{"compound": "C10H14NO5P", "space_group": "P21", "method": "r2SCAN+rVV10", "shortest H–O distance [angstrom]": 1.00, "shortest H–N distance [angstrom]": 1.02, "shortest C–H distance [angstrom]": 1.08, "shortest C–O distance [angstrom]": 1.23, "shortest C–C distance [angstrom]": 1.39, "shortest P–O distance [angstrom]": 1.50}
{"compound": "ScMgPdCu", "space_group": "F-43m", "method": "r²SCAN", "shortest Mg–Cu distance [angstrom]": 2.78, "shortest Mg–Pd distance [angstrom]": 2.78, "shortest Sc–Pd distance [angstrom]": 2.78}